{"compound": "boron nitride", "space_group": "F-43m, No. 216", "system": "Co_B, neutral charge state, spin magnetic moment 2 μ_B", "method": "HSE06", "remark": "rough, as its electronic state depends on the k-points; the force constants are rough", "Co–N bond-stretching force constant (4 nearest N neighbours) [eV/Å²]": 22.2}